{"compound": "antiperovskite Mn3AlN", "space_group": "Pm-3m", "method": "PBE", "average DOS within approximately ±0.2 eV of the Fermi level [states/eV per atom]": 0.667, "spin polarization near the Fermi level [%]": -25.96, "largest local spin magnetic moment μ_spin [Bohr magnetons]": 0.997}
{"compound": "ScVS₂Se₂", "space_group": "P3m1", "method": "PBE+D3(BJ)", "ΔEf [eV/atom]": -0.98}
{"compound": "Cs₂BaSnBr₅Cl", "space_group": "Amm2", "method": "PBEsol", "ρ [g/cm³]": 3.721, "average nearest-neighbor distance [Å]": 3.067, "cell parameter a [Å]": 5.968, "unit-cell parameter b [Å]": 12.06, "lattice constant c [Å]": 11.87, "average Ba-site bond length (6 nearest neighbors) [Å]": 3.099}
{"compound": "zinc blende Si₀.₅Ge₀.₅", "system": "+0.5% (001) biaxial strain", "method": "PBEsol", "atomic volume [A^3/atom]": 21.4}
{"compound": "GeSc₂TiO₆", "space_group": "R3", "method": "RPBE", "ΔEf [eV/atom]": -2.82}
{"compound": "CdCoO2", "space_group": "Pmmm", "method": "MS2", "average DOS within approximately ±0.4 eV of the Fermi level [states/eV per atom]": 0.657, "largest local spin magnetic moment μ_spin [Bohr magnetons]": 2.609}
{"compound": "RbCuH₂O₂", "space_group": "C2", "system": "lattice fixed to that of KCuH₂O₂", "method": "PBE+U+D3(BJ)", "remark": "doubtful", "harmonic average of the effective mass of holes over crystal directions [mₑ]": 2.463}
{"compound": "PdAu₂In₃", "space_group": "P3m1", "system": "lattice fixed to that of NiAu₂In₃", "method": "PBEsol", "remark": "doubtful", "average DOS within approximately ±0.2 eV of the Fermi level [states/eV per atom]": 0.286}